{"formula": "Cs2MgCl4 (cesium magnesium chloride)", "sg": "No. 139", "case": "(100) slab, film thickness 7.6 Å", "xc": "DFT (LDA)", "surface energy γ [J/m^2]": 0.3}